compound & symmetry & theory & ΔH$_{f}$ [eV atom⁻¹] \\
\hline
monoclinic KAlF$_{4}$ (potassium aluminum fluoride) & P2$_{1}$/m, monoclinic & r²SCAN & -3.7 \\
Ba8Ni2Cu & C2/m & r²SCAN & 0.1 \\
tetragonal Pd$_{2}$MoO$_{6}$ (palladium molybdenum oxide) & P4$_{2}$/mnm, tetragonal & r²SCAN & -1.1 \\
C11H15N5O3 & P-1 & r2SCAN+rVV10 & -0.3 \\
orthorhombic intermetallic Mg$_{5}$TaIr$_{6}$ & Immm, orthorhombic & r²SCAN & -0.5 \\
tetragonal CaRh$_{2}$GeSi & I4mm, tetragonal & r²SCAN & -1.0 \\
monoclinic Er$_{2}$Co$_{3}$Si$_{5}$ (erbium cobalt silicide) & C2/c, monoclinic & r²SCAN & -0.7 \\
orthorhombic Ba$_{4}$Pd$_{5}$As$_{5}$ (barium palladium arsenide) & Cmcm, orthorhombic & r²SCAN & -1.0 \\
Tl3LaPr2Te6 & C2/m & r2SCAN+rVV10 & -1.3 \\
monoclinic Rb$_{2}$Nb$_{3}$Cl$_{9}$ (rubidium niobium chloride) & C2/m, monoclinic & r2SCAN+rVV10 & -1.8 \\
monoclinic Sr$_{2}$CuReN$_{4}$ (strontium copper rhenium nitride) & P2$_{1}$/m, monoclinic & r²SCAN & -0.8 \\
orthorhombic Ba$_{2}$AgO$_{3}$ (barium silver oxide) & Immm, orthorhombic & r²SCAN & -2.0 \\
triclinic C16H21ClNRu & P-1, triclinic & r2SCAN+rVV10 & -0.1 \\
MgCdSnF6 & P312 & r²SCAN & -2.8 \\
tetragonal ScCo$_{2}$NiC (scandium cobalt nickel carbide) & P4/mmm, tetragonal & r²SCAN & -0.2 \\
tetragonal intermetallic Mg$_{2}$Au$_{5}$Ga & I4/mmm, tetragonal & r²SCAN & -0.4 \\
C32H20Br4N6NiS4 & P-1 & r2SCAN+rVV10 & 0.1 \\
Cr4InGaC2 & P-6m2 & r²SCAN & -0.1 \\
cubic intermetallic ScCoIrSn & F$\bar{4}$3m, cubic & r²SCAN & -0.6 \\
monoclinic BaSr$_{3}$Zr$_{4}$O$_{12}$ (barium strontium zirconium oxide) & Pm, monoclinic & r²SCAN & -3.6 \\
monoclinic K$_{2}$TaF$_{7}$ (potassium tantalum fluoride) & P2$_{1}$/c, monoclinic & r²SCAN & -3.5 \\
monoclinic Ag$_{2}$TaF$_{8}$ (silver tantalum fluoride) & C2/m, monoclinic & r2SCAN+rVV10 & -2.5 \\
Ba3PuZr2O9 & P-3m1 & r²SCAN & -3.5 \\
orthorhombic intermetallic MgZrNi$_{10}$ & Pmmm, orthorhombic & r²SCAN & -0.1 \\